First-principles data

| Compound | Space group | System | Theory | Remark | Surface energy σ [J/m²] |
|---|---|---|---|---|---|
| YbBr2 (110) | Pnnm | 9.3 Å thick film | DFT (PBEsol) | - | 0.21 |
| Ta5Mo (110) | P4/mmm | 6.9 Å thick film | hybrid DFT (HSE06) | doubtful: it includes the strain energy of another functional's geometry | 2.76 |
| Fe2Ge (001) | I4/mmm | 11.6 Å thick film | HISS | doubtful: it includes the strain energy of another functional's geometry | 1.84 |
| TiNiAs (100) | Pnma | 12.3 Å thick film | DFT (PBEsol) | - | 2.06 |
| Zr6Ru5Pd (001) | Immm | 13.8 Å thick film | r2SCAN+rVV10 | doubtful: it includes the strain energy of another functional's geometry | 2.35 |
| Ca2W2N5 | C2/m | (001) surface, 17.1 Å film | DFT (PBEsol) | - | 0.77 |
| Sc2InN3 | P4/nmm | (100) surface, 9.6 Å film | DFT (r2SCAN) | - | 2.47 |
| Ti2Ni3Si4 (11-20) | P-3m1 | 3.8 Å thick film | HSE12s | doubtful: it includes the strain energy of another functional's geometry | 1.77 |